optB88-vdW//rev-vdW-DF2 predicts that Ru(CH<sub>2</sub>C(CH)CH<sub>2</sub>)* → Ru* + CH<sub>2</sub>C(CH)CH<sub>2</sub>* on Ru(10-15) (remark: the same calculation in rev-vdW-DF2 missed its lab check; the barrier may be too low, as DFT didn't follow the whole path) has an activation barrier from the adsorbed reactant of 0.61 eV. r2SCAN+rVV10//rev-vdW-DF2 gives the dissociation step *CCCHO → *HCO + *C2 on the (110) facet of Mo (remark: the same calculation in rev-vdW-DF2 missed its lab check) an activation barrier from the adsorbed reactant of 0.83 eV. rev-vdW-DF2 predicts that the reaction SiClI2* → SiClI* + I* on Ru/Si-terminated CsCl-type RuSi(110) (remark: this method missed its lab check) has an activation barrier from the adsorbed reactant of 0.47 eV. optB88-vdW//rev-vdW-DF2 gives the reaction SiI3N(CH3)2* → SiI2N(CH3)2* + I* on Si-terminated Mo3Si(110) (remark: the same calculation in rev-vdW-DF2 missed its lab check; an adsorbate has partly split; DFT didn't follow the whole path) an activation barrier from the adsorbed reactant of 0.38 eV. rev-vdW-DF2 gives the reaction HfNCl2* → HfNCl* + Cl* on Hf/N-terminated HfN(100) (remark: this method missed its lab check; the program warned about an electronic state) an activation barrier from the adsorbed reactant of 1.02 eV. RPBE//rev-vdW-DF2 gives CH<sub>2</sub>CH<sub>2</sub>OH(ads) → CH<sub>2</sub>CHOH(ads) + H(ads) on the W(110) surface an activation barrier from the adsorbed reactant of 0.49 eV. rev-vdW-DF2 predicts that HCO* → CO* + H* on C49 TiSi<sub>2</sub>(021) (Si-terminated, a < c < b setting) (remark: this method missed its lab check) has an activation barrier from the adsorbed reactant of 0.88 eV. RPBE//rev-vdW-DF2 gives N<sub>2</sub>H<sub>4</sub>* → NH<sub>2</sub>NH* + H* on Ir(111) at a MeCp precoverage of 1.2 nm⁻² (1.61 nm² cell) an activation barrier from the adsorbed reactant of 0.92 eV and a reverse activation barrier from the separately adsorbed products of 0.79 eV. optB88-vdW//rev-vdW-DF2 predicts that the reaction cyclo[CH2CHCHCHCHCH]* → C6H6* + H* on Mo/N-terminated β-Mo2N(001) (remark: the same calculation in rev-vdW-DF2 missed its lab check) has an activation barrier from the adsorbed reactant of 0.27 eV. RPBE//rev-vdW-DF2 predicts that Ta(NH<sub>3</sub>)Br<sub>4</sub>* → Ta(NH<sub>3</sub>)Br<sub>3</sub>* + Br* on the N-terminated ε-TaN(10-11) surface (remark: the top lies below the separated reactants or products) has an activation barrier from the adsorbed reactant of -0.01 eV. r2SCAN+rVV10//rev-vdW-DF2 gives the reaction (CH3)3CNH2* → (CH3)3CNH* + H* on Al-terminated Al3Ta(110) (remark: the same calculation in rev-vdW-DF2 missed its lab check) an activation barrier from the adsorbed reactant of 1.28 eV and an energy of the transition state relative to the gas-phase reactant of 0.02 eV. RPBE//rev-vdW-DF2 gives the dissociation of adsorbed Co(CO)<sub>2</sub> into adsorbed Co(CO) and CO on the Si-terminated CoSi<sub>2</sub>(111) surface an activation barrier from the adsorbed reactant of 0.03 eV. r2SCAN+rVV10//rev-vdW-DF2 gives Si<sub>2</sub>* → 2 Si* on Al/Ir-terminated IrAl(110) (remark: the same calculation in rev-vdW-DF2 missed its lab check; the saddle is mainly another motion than the bond's breaking) an activation barrier from the adsorbed reactant of 0.14 eV. RPBE//rev-vdW-DF2 predicts that the reaction Sc(MeCp)* → Sc(cyclo[C(CH2)CHCHCHCH])* + H* on Al/Sc-terminated Al3Sc(111) (remark: the barrier may be too low, as DFT didn't follow the whole path) has an activation barrier from the adsorbed reactant of 1.14 eV. rev-vdW-DF2 predicts that the reaction SiClF3* → SiF3* + Cl* on Mo/Si-terminated tetragonal MoSi2(110) (remark: this method missed its lab check) has an activation barrier from the adsorbed reactant of 0.36 eV and an energy of the transition state relative to the gas-phase reactant of -0.10 eV. rev-vdW-DF2 gives the reaction N2* → 2 N* on Si-terminated NiSi2(111) (remark: this method missed its lab check; the surface itself rearranges; a much lower path may exist) an activation barrier from the adsorbed reactant of 2.72 eV and an energy of the transition state relative to the gas-phase reactant of 2.62 eV. RPBE//rev-vdW-DF2 gives the reaction SiHF* → SiH* + F* on Rh(111) an activation barrier from the adsorbed reactant of 1.25 eV. RPBE//rev-vdW-DF2 predicts that the reaction Ni(tmeda)Cl* → NiCl* + tmeda* on Al/Ni-terminated NiAl(110) (tmeda: tetramethylethylenediamine) has an activation barrier from the adsorbed reactant of 0.53 eV. RPBE//rev-vdW-DF2 gives the surface reaction SiH<sub>2</sub>F* → SiHF* + H* on the Si-terminated MnP-type RhSi(011) surface (axes b < a < c) (remark: the saddle is mainly another motion than the bond's breaking) an activation barrier from the adsorbed reactant of 0.17 eV. r2SCAN+rVV10//rev-vdW-DF2 predicts that AlH(N(CH<sub>3</sub>)<sub>2</sub>)* → AlH* + N(CH<sub>3</sub>)<sub>2</sub>* on the Al-terminated RuAl(100) surface (remark: the same calculation in rev-vdW-DF2 missed its lab check) has an activation barrier from the adsorbed reactant of 1.36 eV. r2SCAN+rVV10//rev-vdW-DF2 gives the dissociation step *CHCHCHCHCH → *CHCHCH + *C<sub>2</sub>H<sub>2</sub> on the (111) facet of Cu (remark: the same calculation in rev-vdW-DF2 missed its lab check) an activation barrier from the adsorbed reactant of 1.36 eV. rev-vdW-DF2 gives the reaction Zr(CH3)* → Zr* + CH3* on Si-terminated ZrSi2(021) (axes c < a < b) (remark: this method missed its lab check; an earlier saddle may be higher) an activation barrier from the adsorbed reactant of 0.17 eV. r2SCAN+rVV10//rev-vdW-DF2 gives the dissociation of adsorbed Al(N(CH<sub>3</sub>)<sub>2</sub>)2Br into adsorbed Al(N(CH<sub>3</sub>)<sub>2</sub>)2 and Br on Al-terminated Al<sub>3</sub>Ti(110) (remark: the same calculation in rev-vdW-DF2 missed its lab check) an activation barrier from the adsorbed reactant of 0.38 eV and an energy of the transition state relative to the gas-phase reactant of -2.65 eV. r2SCAN+rVV10//rev-vdW-DF2 predicts that the reaction COH(a) → CO(a) + H(a) on Al-terminated γ-TiAl(110) (remark: the same calculation in rev-vdW-DF2 missed its lab check; the slab's lower magnetic state isn't used) has an activation barrier from the adsorbed reactant of 0.79 eV.